Formula  Space group  Case  Theory  Remark  Sharvin conductance per unit width [G₀/nm]  Ballistic Landauer conductance per cross-sectional area G/A [×10¹⁵ S/m²]  Ballistic conductance per unit area relative to bulk  Conductivity relative to bulk at the same constant relaxation time  Ballistic conductance ratio G/G_clean (same crystallographic direction)
Ru  P63/mmc  free-standing 1.07 nm thick (0001) film, 5 atomic layers, with 7.9 H atoms/nm² adsorbed in an ordered layer on the top face, 300 K, current along [11-20]  RPBE on rescaled r²SCAN geometries  not checked against measurements  21.5  1.55  1.08  0.785  0.889